compound & space group & theory & result \\
\hline
Cd2Hg2ZnSe5 & Cm & PET-MAD-S 1.6 (machine-learned potential) & shear modulus (Hill average) 16.62 GPa; Young's modulus (Hill average) 44.84 GPa; Poisson's ratio (Hill average) 0.349; longitudinal speed of sound in a polycrystal 3.327 km/s; transverse speed of sound in a polycrystal 1.601 km/s; elastic Debye temperature 176.8 K \\
chalcopyrite BeGeAs2 & - & DFT (r2SCAN) & shear modulus (Hill average) 58.05 GPa; Young's modulus (Hill average) 139.3 GPa; elastic constant C11 134.3 GPa; elastic constant C12 49.54 GPa; elastic constant C13 47.61 GPa \\
Sc2Se3 & R-3c & PET-OMAD-S (machine-learned potential) & shear modulus (Hill average) 30.36 GPa; Young's modulus (Hill average) 79.12 GPa; elastic constant C11 98.66 GPa; elastic constant C12 46.57 GPa; elastic constant C13 51.28 GPa; elastic constant C33 107.9 GPa \\
Sb2PS2 & C2/m & rVV10 & shear modulus (Hill average) 21.14 GPa; Young's modulus (Hill average) 52.67 GPa; highest zone-centre vibration of the computed cell 415.5 cm⁻¹; Poisson's ratio (Hill average) 0.246 \\
Sc3Ru2Tl & P4/mmm & PET-OMAD-S (machine-learned potential) & shear modulus (Hill average) 50.14 GPa; Young's modulus (Hill average) 129.4 GPa; elastic constant C11 218.3 GPa; elastic constant C12 56.74 GPa; elastic constant C13 74.48 GPa; elastic constant C33 114.8 GPa \\
ZrTeHBr & R3m & SevenNet-0+D3(BJ) (machine-learned potential) & shear modulus (Hill average) 14.86 GPa; Young's modulus (Hill average) 38.97 GPa; elastic constant C11 68.13 GPa; elastic constant C12 26.89 GPa; elastic constant C13 19.08 GPa; elastic constant C33 49.14 GPa \\
Pd7Sn & Fm-3m & MACE-MPA-0 (machine-learned potential) & shear modulus (Hill average) 43.63 GPa; Young's modulus (Hill average) 118.9 GPa; elastic constant C11 174.6 GPa; elastic constant C12 128.9 GPa; elastic constant C44 67.18 GPa; Poisson's ratio (Hill average) 0.362 \\
ordered Zr2CS0.5Se0.5 & P-6m2 & MACE-MPA-0 (machine-learned potential) & shear modulus (Hill average) 99.18 GPa; Young's modulus (Hill average) 247.1 GPa; elastic constant C11 291.9 GPa; elastic constant C12 90.16 GPa; elastic constant C13 103.1 GPa; elastic constant C33 281.9 GPa \\
RbCa2BO3Br2 & R32 & DFT (PBEsol) & shear modulus (Hill average) 5.19 GPa; Young's modulus (Hill average) 14.42 GPa; elastic constant C11 43.53 GPa; elastic constant C12 19.77 GPa; elastic constant C13 14.28 GPa \\
Zr6ZnP2 & P-62m & PET-OMat-S (machine-learned potential) & shear modulus (Hill average) 52.49 GPa; Young's modulus (Hill average) 137.8 GPa; elastic constant C11 193.0 GPa; elastic constant C12 97.88 GPa; elastic constant C13 90.75 GPa; elastic constant C33 161.7 GPa \\
Mg2LaS3 & P-3m1 & PET-OMat-S (machine-learned potential) & shear modulus (Hill average) 39.03 GPa; Young's modulus (Hill average) 99.14 GPa; elastic constant C11 117.9 GPa; elastic constant C12 44.57 GPa; elastic constant C13 50.49 GPa; elastic constant C33 120.3 GPa \\
TiNiCo5 & P4/mmm & PET-OMat-S (machine-learned potential) & shear modulus (Hill average) 42.01 GPa; Young's modulus (Hill average) 115.9 GPa; elastic constant C11 193.3 GPa; elastic constant C12 167.3 GPa; elastic constant C13 140.3 GPa; elastic constant C33 175.0 GPa \\
Tl2BaCd2O4 & C2/m & MACE-MPA-0+D3(BJ) (machine-learned potential) & shear modulus (Hill average) 18.12 GPa; Young's modulus (Hill average) 45.55 GPa; Poisson's ratio (Hill average) 0.257; longitudinal speed of sound in a polycrystal 2.702 km/s; transverse speed of sound in a polycrystal 1.546 km/s; elastic Debye temperature 187.4 K \\
Nb4C2SnS & P-6m2 & PET-OMat-S (machine-learned potential) & shear modulus (Hill average) 103.2 GPa; Young's modulus (Hill average) 256.1 GPa; elastic constant C11 285.3 GPa; elastic constant C12 80.71 GPa; elastic constant C13 112.3 GPa; elastic constant C33 306.5 GPa \\
MoAlSi & Fdd2 & PET-OMAD-S (machine-learned potential) & shear modulus (Hill average) 114.9 GPa; Young's modulus (Hill average) 282.1 GPa; Poisson's ratio (Hill average) 0.227; longitudinal speed of sound in a polycrystal 7.390 km/s; transverse speed of sound in a polycrystal 4.390 km/s; elastic Debye temperature 600.2 K \\
CuInAl3GaSe8 & R3m & SevenNet-0 (machine-learned potential) & shear modulus (Hill average) 17.77 GPa; Young's modulus (Hill average) 49.12 GPa; elastic constant C11 106.9 GPa; elastic constant C12 53.95 GPa; elastic constant C13 46.29 GPa; elastic constant C33 120.4 GPa \\
SrMnF6 & R-3m & DFT (PBEsol) & shear modulus (Hill average) 21.99 GPa; Young's modulus (Hill average) 59.03 GPa; elastic constant C11 80.56 GPa; elastic constant C12 54.00 GPa; elastic constant C13 39.76 GPa; elastic constant C33 139.9 GPa \\
Ti3Zn6Si2Ge & C2/m & PET-MAD-S 1.6 (machine-learned potential) & shear modulus (Hill average) 57.16 GPa; Young's modulus (Hill average) 145.7 GPa; highest zone-centre vibration of the computed cell 324.7 cm⁻¹; energy of mixing from TiZn2Si and TiZn2Ge in the P4/mmm structure 0.749 meV/atom; Poisson's ratio (Hill average) 0.275; longitudinal speed of sound in a polycrystal 5.349 km/s \\
NaCaP & F-43m & PET-OMat-S (machine-learned potential) & shear modulus (Hill average) 23.88 GPa; Young's modulus (Hill average) 58.97 GPa; elastic constant C11 75.79 GPa; elastic constant C12 17.64 GPa; elastic constant C44 20.94 GPa; Poisson's ratio (Hill average) 0.234 \\
Cr2Sn & I4/mmm & PET-OMat-S (machine-learned potential) & shear modulus (Hill average) 55.55 GPa; Young's modulus (Hill average) 142.2 GPa; elastic constant C11 192.1 GPa; elastic constant C12 85.18 GPa; elastic constant C13 70.15 GPa; elastic constant C33 148.3 GPa \\
HfTi2In & P4/mmm & PET-MAD-S 1.6 (machine-learned potential) & shear modulus (Hill average) 45.72 GPa; Young's modulus (Hill average) 118.7 GPa; elastic constant C11 138.3 GPa; elastic constant C12 89.53 GPa; elastic constant C13 75.81 GPa; elastic constant C33 127.0 GPa \\
BaSrHgSb2 & Cmc21 & DFT (PBEsol) & shear modulus (Hill average) 18.98 GPa; Young's modulus (Hill average) 47.95 GPa; Poisson's ratio (Hill average) 0.263; longitudinal speed of sound in a polycrystal 3.001 km/s; transverse speed of sound in a polycrystal 1.702 km/s; elastic Debye temperature 174.1 K \\
Mo4CuPt3 & Amm2 & PET-OMat-S (machine-learned potential) & shear modulus (Hill average) 111.6 GPa; Young's modulus (Hill average) 290.8 GPa; Poisson's ratio (Hill average) 0.303; longitudinal speed of sound in a polycrystal 5.262 km/s; transverse speed of sound in a polycrystal 2.797 km/s; elastic Debye temperature 377.1 K \\
HfZrPtS6 & P3m1 & PET-OMAD-S+D3(BJ) (machine-learned potential) & shear modulus (Hill average) 37.98 GPa; Young's modulus (Hill average) 93.27 GPa; elastic constant C11 150.7 GPa; elastic constant C12 38.09 GPa; elastic constant C13 25.46 GPa; elastic constant C33 71.54 GPa \\